DFT results

1. ScFe4P2 (space group P42/mnm), (001) surface, 8.8 Å film: DFT (r2SCAN) calculated band gap 0.0 eV
2. Y2Rh3PdIn2 (space group P3m1), neutral Y-on-In antisite (next to 6 Rh), 32-atom cell: optB86b-vdW density of states within about 0.4 eV of the Fermi level 0.627 states/eV per atom
3. WMoS3Se (space group P2/m), 2D sheet, 1-layer: HSE12s (remark: doubtful) ionization energy 5.8 eV
4. Ti2Ta2Co3RuAl8 (space group Fmm2): DFT (r2SCAN) energy of formation -0.3 eV/atom
5. IrIn5 (space group I4/mcm): DFT (r2SCAN) density of states within about 0.4 eV of the Fermi level 0.356 states/eV per atom
6. Cs3MnF7 (space group P4/mbm), Sr atom occupying a Cs lattice site (SrCs) (10-fold site), 1 out of 12: DFT (r2SCAN) lattice constant a 8.321 Å, lattice constant c 6.122 Å, mean distance from the doped site to its 10 nearest neighbours 2.741 Å, change in volume per atom -2.194 %
7. WTiO4 (space group P2_1), (001) surface plane, 5.1 Å thick film: WC (remark: doubtful: it includes the strain energy of another functional's geometry) surface energy 1.7 J/m2
8. Cs4MgAsP (space group R3m): PET-OMAD-S+D3(BJ) (machine-learned potential) transverse speed of sound in a polycrystal 1.277 km/s, elastic Debye temperature 122.1 K
9. Ca2Zn4InGa3 (space group P-4m2), neutral Zn vacancy (VZn) (site 3 of 3), 30 atoms per supercell: r²SCAN+rVV10 density of states within about 0.4 eV of the Fermi level 0.348 states/eV per atom
10. NbW3MoC5 (space group P3m1), neutral C vacancy (VC) (site 3 of 5), 40-atom supercell, elemental reference states: DFT (PBEsol) defect formation energy 2.6 eV
11. In3GaSe3S (space group Pm): r²SCAN+D4 hole mass (harmonic mean over directions) 0.296 m_e
12. Y4GaTeSe2 (space group P2/m), neutral Y vacancy (VY) (next to 1 Ga, 3 Se and 2 Te), 32 atoms per supercell: DFT (r2SCAN) density of states within about 0.4 eV of the Fermi level 0.338 states/eV per atom
13. BaV3O8 (space group R-3), Cl substituting for O (3-fold site), 1 in 24: AM05 (remark: doubtful: it includes the strain energy of another functional's geometry) substitution energy 2.0 eV
14. Mn2IrRh2PtAlGa (space group I212121): hybrid DFT (HSE06) (remark: doubtful: it includes the strain energy of another functional's geometry) energy of mixing from Mn2IrRh2PtAl2 and Mn2IrRh2PtGa2 in the P-4m2 structure -0.631 meV/atom
15. Pt2Si (space group P31m), Cr atom occupying a Pt lattice site (CrPt) (4-fold site), 1 out of 18: hybrid DFT (HSE06) density of states within about 0.4 eV of the Fermi level 0.136 states/eV per atom, spin polarisation near the Fermi level -0.51 %, net spin moment of the cell 4.533 μB, largest spin moment on one atom 3.553 μB
16. MgY2Ag (space group P4/mmm), (110) surface plane, 10.4 Å thick film: DFT (r2SCAN) density of states within about 0.2 eV of the Fermi level 0.992 states/eV per atom
17. Ru4Rh3Ni (space group P-6m2), Fe substituting for Rh (next to 6 Rh and 6 Ru), 8.33% Fe: DFT (r2SCAN) (remark: doubtful) net spin moment of the cell 7.193 μB
18. B2 RhAl (space group Pm-3m): SOGGA bulk modulus 218 GPa
19. Fe5Sn (space group P-3m1): DFT (PBEsol) volume 12 Å³/atom
20. Ce2N2Se (space group P-3m1), (11-20) surface, 5.8 Å film: DFT (r2SCAN) surface energy 1.1 J/m2
21. In8MgSe7 (space group P3m1), dopants on mutually distant sites: rVV10 (remark: doubtful) interaction energy of the pair (negative for attraction) -0.903 eV
22. Ta4SnC2As (space group P-6m2), (11-20) surface, 6.5 Å film: DFT (r2SCAN) (remark: doubtful) density of states within about 0.2 eV of the Fermi level 0.373 states/eV per atom
23. CsCr5S8 (space group C2/m), Cl atom occupying a S lattice site (ClS) (site 1 of 4), 1 out of 16: DFT (LDA) (remark: not the ground state) net spin moment of the cell 31 μB, largest spin moment on one atom 3.398 μB
24. chalcopyrite CuGaTe2, Bi atom occupying a Ga lattice site (BiGa), 1 out of 8: TASK calculated widest gap near the Fermi level 0.876 eV, calculated gap between filled and empty levels 0.876 eV; vs experimental value: undoped CuGaTe2 (chalcopyrite, I-42d): band gap 1.18 eV